r2SCAN+rVV10 run on orthorhombic (Pca2_1) HfO2(001) ferroelectric capacitor with Ti-terminated TiN(111) electrodes at zero bias, 8 cation planes thick, rock-salt TiN strained to fit the film, abrupt single-domain model, polarization counted from cubic fluorite, with 1/2 O added and 1/2 H added for each outermost cation at its top interface, polarized toward the top interface (remark: not checked against measurements; includes any change in the interface's reconstruction) finished: energy change from the stoichiometric interface (relative to O2 and H2 at 0 K, uncorrected) = -6.62 eV per OH added